Simulation summary

Crystal & Space group & Case & Method & Remark & Result \\
\hline
4H-silicon carbide & - & Ga incorporated on the Si sublattice, 4H polytype, charge 0, spin 1/2, on the hexagonal site of Si, about C1 symmetry, nucleus: C with 3 Si at 1.85 to 1.87 Å and 1 Ga at 2.01 Å, 3.26 Å from the atom with the most spin & PBEsol on HSE06 geometries & - & isotropic HFCC for ¹³C 4.77 MHz; anisotropic ¹³C HFC A$_{aniso}$ (A∥ = A$_{iso}$ + 2A_aniso) 7.90 MHz; Voronoi atomic spin population ρ 0.077 electrons \\
cubic diamond (carbon) & - & substitutional Cl, charge +2, spin 1/2, about C3v symmetry, nucleus: C with 3 C at 1.48 Å and 1 Cl at 2.05 Å, with the most spin & hybrid DFT (HSE06) & - & isotropic HFCC for ¹³C 131 MHz; anisotropic ¹³C HFC A$_{aniso}$ (A∥ = A$_{iso}$ + 2A_aniso) 72.1 MHz; Voronoi atomic spin population ρ 0.582 electrons; s-orbital spin population in the atom's PAW sphere 0.031 electrons; p-projected spin magnetization within the atom's PAW sphere 0.390 electrons \\
quartz (silicon dioxide) & P3$_{2}$21 & C incorporated on the Si sublattice complexed with the Si vacancy, charge -3, spin 1/2, about C1 symmetry, nucleus: C with 3 O at 1.20 to 1.35 Å, part of the defect, 6.07 Å from the atom with the most spin & PBEsol on HSE06 geometries & HSE06, which gave the structure, may spread the hole too far & isotropic HFCC for ¹³C 0.00 MHz; anisotropic ¹³C HFC A$_{aniso}$ (A∥ = A$_{iso}$ + 2A_aniso) 0.06 MHz; Voronoi atomic spin population ρ 0.000 electrons \\
wurtzite aluminum nitride & - & C incorporated on the N sublattice, charge +1, spin 1, about C1 symmetry, nucleus: C with 4 Al at 1.97 to 2.15 Å, part of the defect and with the most spin & PBEsol on HSE06 geometries & - & isotropic HFCC for ¹³C 23.3 MHz; anisotropic ¹³C HFC A$_{aniso}$ (A∥ = A$_{iso}$ + 2A_aniso) -24.4 MHz; Voronoi atomic spin population ρ 1.065 electrons \\